Al1 As1 In1 Sb1 (R3m), -2.4% (0001) biaxial strain
functional: WC
theoretical band gap: 0.00 eV

Cd2 Hg2 Se1 Te3 (Pm)
functional: LDA
volume: 32.2 Å³/atom

Pb4S2SeTe (P2/m), -1.5% biaxial strain in the (001) plane
functional: GGA-PBE
lattice constant a: 7.479 Å
lattice constant b: 4.319 Å
lattice constant c: 7.690 Å
density: 7.771 g/cm³
mean distance to the nearest neighbour: 3.034 Å
shortest distance from Pb to its first shell of neighbours: 2.981 Å

Hf3Ti4N7 (hafnium titanium nitride) (Immm)
functional: r²SCAN
density of states within about 0.4 eV of the Fermi level: 0.371 states/eV per atom